Computed values

Q: What does r²SCAN+rVV10 give for a (001)-oriented silver gallium ditelluride surface (space group P-4m2, no. 115) (outermost layer a half-occupied layer of Ag, subsurface Te)?
A: The outward shift δz of outer Ag atoms with respect to mid-slab is -1.23 Å.

Q: What does r²SCAN give for the (001) surface of HoFe2Ge2 (space group I4/mmm) (ending in half a plane of Ho over Ge)?
A: The outward shift δz of outer Ho atoms with respect to mid-slab is -0.38 Å.

Q: What does r²SCAN give for the (010) surface of TlP5 (space group Pmc21) (ending in Tl over P)?
A: The outward shift δz of outer Tl atoms with respect to mid-slab is -0.10 Å.

Q: What does r²SCAN give for a (010)-oriented CrMgCa2N4 surface (space group Pmn2_1, no. 31) (outermost layer Ca2N2, subsurface MgCr)?
A: The outward shift δz of outer N atoms with respect to mid-slab is -0.06 Å and the outward shift δz of outer Ca atoms with respect to mid-slab is -0.11 Å.

Q: What does r²SCAN+U give for a (010)-oriented LMP surface (space group Cmcm, no. 63) (outermost layer a half-occupied layer of O, subsurface Li)?
A: The outward shift δz of outer O atoms with respect to mid-slab is -0.09 Å.

Task: estimate the r²SCAN result for the (013) surface of La5N4F (space group Immm) (ending in half a plane of F over La).
Answer: outward shift δz of outer F atoms with respect to mid-slab -0.28 Å

Task: estimate the r²SCAN result for a (110)-oriented Hg2AgBS4 surface (space group Pmn2_1, no. 31) (outermost layer BS, subsurface S).
Answer: outward shift δz of outer S atoms with respect to mid-slab 0.07 Å and outward shift δz of outer B atoms with respect to mid-slab -0.63 Å

Q: What does r²SCAN+rVV10 give for a (10-11)-oriented beta-BiKSe2 surface (outermost layer a half-occupied layer of Bi, subsurface Se)?
A: The outward shift δz of outer Bi atoms with respect to mid-slab is -0.35 Å.